trigonal LaScNi₂Ga₂ intermetallic (space group P3̄m1), (101̄0) surface, 11.0 Å film
functional: HSE
work function Φ: 4.27 eV

RhTeBr, neutral Te-on-Br antisite in a sheet, 36-atom cell
functional: GGA-PBEsol
remark: doubtful
work function Φ: 5.46 eV

Au₅CuBi₄ intermetallic, film, in (110) orientation,, about 12 Å thick, with Sb for the outermost Bi
functional: GGA-PBEsol
work function Φ: 4.60 eV

Ag2MnCr2S6 (space group C2/m), (010) surface, 5.1 Å film
functional: PBEsol+SOC
work function Φ: 5.12 eV

Sr2Pt2Al3 (space group C2/m), (100) surface, 9.7 Å film
functional: r²SCAN
work function Φ: 3.00 eV

hexagonal SrCu₂Sn intermetallic (space group P6₃/mmc), (101̄0) surface, 7.6 Å film
functional: HSE
work function Φ: 3.27 eV

hexagonal CaCu₂Ge (calcium copper germanide) (space group P6₃/mmc), (101̄0) surface, 3.6 Å film
functional: r²SCAN
work function Φ: 3.28 eV

YScSb (space group P4/nmm), (100) surface, 10.7 Å film
functional: MS-PBEl
work function Φ: 3.43 eV